Calculations on LaY2GaO6 (space group Ibca) with r2SCAN meta-GGA yield a magnetic moment per atom of 0.00 μ_B/atom.